{"compound": "monoclinic Co2CuO4Pt", "space_group": "P2/c, monoclinic", "system": "at 6 GPa", "method": "r2SCAN meta-GGA", "remark": "doubtful: two programs disagree under PBEsol", "density of electronic states g(E) within roughly 0.4 eV on either side of the Fermi level [states/eV per atom]": 0.252}
{"compound": "hexagonal Co4FePt", "space_group": "P6/mmm, hexagonal", "system": "under +4.5% shear between [0001] and [11-20]", "method": "HSE06 hybrid DFT", "density of electronic states g(E) within roughly 0.2 eV on either side of the Fermi level [states/eV per atom]": 0.311, "spin polarization around the Fermi energy [%]": -30.09, "largest atomic spin magnetic moment [Bohr magnetons]": 3.334}